Simulation summary

formula, symmetry, case, theory, remark, result
sulfur–technetium neutral-atom pair in isolation, -, "lowest electronic state found, spin-unrestricted", scalar-relativistic r²SCAN, -, twice the total spin projection (2S_z) at 1.2 Å 1; twice the total spin projection (2S_z) at 1.3 Å 1; twice the total spin projection (2S_z) at 1.4 Å 1; twice the total spin projection (2S_z) at 1.5 Å 1; twice the total spin projection (2S_z) at 1.6 Å 5; twice the total spin projection (2S_z) at 1.8 Å 5
bare Cu(110), -, "reaction SiMe3(NMe2) → C5H14NSi* + H* (by C-H scission; SiMe3(NMe2) = (dimethylamino)trimethylsilane), 1.08 nm² cell, gas at 10 Pa", transition-state theory on rev-vdW-DF2//r²SCAN+rVV10, this method missed its lab check on sticking probabilities; assumes that the H is carried off, "log10(r_net / s⁻¹) per site at 150 °C, competing reactions neglected -2.5; log10(r_net / s⁻¹) per site at 250 °C, competing reactions neglected -2.4; log10(r_net / s⁻¹) per site at 350 °C, competing reactions neglected -2.3; log10(r_net / s⁻¹) per site at 450 °C, competing reactions neglected -2.2"
dissociation of adsorbed (CH3)3CN into CH3C(CH2)(CH3)N* and H* on Si-terminated t-WSi2(112) (tetragonal), -, -, harmonic transition-state theory on rev-vdW-DF2, this method missed its lab check on barriers, "log10 of the forward rate constant in s⁻¹ at 200 °C -3.1; log10 of the forward rate constant in s⁻¹ at 300 °C -0.3; log10 of the forward rate constant in s⁻¹ at 400 °C 1.8; lg(k_rev/s⁻¹) at 300 °C, site-normalised, unit coverages -5.1"
cyclo[CCH(O)CHCHCH]_ad + O_ad → cyclo[CCCH(O)CHCH]_ad + OH_ad on the (10-15) surface of Ru, -, -, r²SCAN+rVV10//rev-vdW-DF2, not checked against measurements, "reaction energy relative to isolated adsorbed species, without coadsorbate interactions 0.23 eV"
Co(CO)3(a) → Co(CO)2(a) + CO(a) on the cobalt (0001) surface, -, -, rev-vdW-DF2, this method puts whole depositions too far uphill; a ligand is bound by another atom than usual, "reaction energy relative to isolated adsorbed species, without coadsorbate interactions -0.14 eV"
MoCl4* + Al* -> MoCl3* + AlCl* on Mo (111), -, -, RPBE//rev-vdW-DF2, "only an estimate, as no saddle converged", activation energy relative to the separately adsorbed reactants 0.63 eV
cubic OsAl intermetallic, Pm-3m, osmium-on-aluminum antisite defect, PBEsol + dilute-defect thermodynamics, not checked against measurements; it's magnetic in only some functionals, "low-T effective defect formation energy, E_f^eff, for the on-stoichiometry crystal 1.07 eV"
gaseous [CaMe2]2, -, -, PBE0-D3(BJ), -, shortest Ca-C bond length (center to ligand) 2.403 Å; upper end of the range of central Ca to ligand C distances 2.656 Å; IAO net atomic charge on the central calcium atom 1.71 e; Bader charge of the central Ca atom 1.53 e; separation of the two central atoms 2.902 Å
Sigma 17 (223)[1-10] symmetrical tilt GB in MgO with the NaCl structure, -, -, DFT (PBEsol), "from thin grains and few k-points, so it can be tenths of an eV off; the two grains' band edges are offset, which narrows the gap", calculated bandgap 3.37 eV
glassy Ga2O3, -, "O atom (bonded to 3 Ga; to 4 Ga without the defect; 3.32 Å from the defect) at interstitial H (charge +1; as a hydroxyl; nearest metals Ga at 2.5 Å, Ga at 2.6 Å, Ga at 2.9 Å, Ga at 3.0 Å and Ga at 3.3 Å)", HSE06 on r²SCAN geometries, such values missed their lab check; a learned potential made the glass, ¹⁷O quadrupolar coupling constant C_Q 2.94 MHz
cubic PtAg3 intermetallic, Pm-3m, -, r²SCAN + Boltzmann transport with electron-phonon scattering, this method missed its lab check on Hall coefficients for a constant mean free path, "295 K ordinary Hall coeff. (low field, − for electrons, + for holes) -0.827 ×10⁻¹⁰ m³/C; phonon-limited μ_H(295 K) 32 cm2/V·s"
amorphous InGaZnO_x (In/Ga/Zn molar ratio 1/1/2), -, "Zn atom (bonded to 4 O at 1.93 to 2.11 Å), defect-free, quenched sample 1", r²SCAN with semicore states, such values missed their lab check; a learned potential made the glass, zinc-67 quadrupolar coupling C_Q 32.7 MHz
gas-phase reaction VO(OiPr)3 → V(O)H(OiPr)2 + Me2CO, -, -, transition-state theory on r²SCAN-D4//PBE0-D3(BJ), not checked against measurements, log10 of the high-pressure-limit rate constant in s⁻¹ at 200 °C -8.0; log10 of the high-pressure-limit rate constant in s⁻¹ at 300 °C -4.0; log10 of the high-pressure-limit rate constant in s⁻¹ at 400 °C -1.3
"clean Si(001)-2×1, with one Sn atom just under the site", -, "reaction SiH2Cl2(g) → SiHCl2* + H* (dissociative adsorption) at the two atoms of one dimer (bare Si and bare Si), 2.36 nm² cell", transition-state theory on r²SCAN+rVV10, this method missed its lab check on barriers, "log₁₀ of the first-order rate constant for reaction from the adsorbed state, in s⁻¹, at 800 °C 11.4; log₁₀ of the first-order rate constant for reaction from the adsorbed state, in s⁻¹, at 1000 °C 11.5"
amorphous In-Ga-Zn oxide (In:Ga:Zn = 1:2:1), -, "O atom (neighbours Ga at 1.90 Å (which has 4 O), Zn at 1.90 Å (4 O), In at 2.10 Å (6 O), In at 2.47 Å (6 O)), defect-free, quenched sample 3, 1 eV broadening, energy scale calibrated to ZnO's measured peak", LAK with a full core hole on r²SCAN geometries, such values missed their lab check; a learned potential made the glass, "leading-edge position of the O K-edge XAS at σ_abs = 0.25 Mb 532.25 eV; spectral centroid E_c of the oxygen K-edge absorption in the range 528 to 548 eV 538.72 eV; X-ray absorption peak energy E_p (O K edge, 1st of 2 peaks) 534.1 eV; O K-edge NEXAFS peak energy (2nd peak out of 2) 539.6 eV"
monoclinic InGaZnO4 (IGZO), P2/m, "zinc-on-indium antisite defect, Ga and Zn ordered in rows, charge 0, spin 1/2, on the In site with 6 O at a mean 2.19 Å, about C2h symmetry, nucleus: Ga with 5 O at 1.87 to 2.17 Å, 3.89 Å from the atom with the most spin, mean of 2 alike", r²SCAN on HSE06 geometries, the isotropic part lacks core polarization; in a test radical the isotropic part was over 25% off the all-electron value, "gallium-69 contact hyperfine constant -6.99 MHz; b(⁶⁹Ga) (axial hf term, A∥ = a + 2b) -0.08 MHz"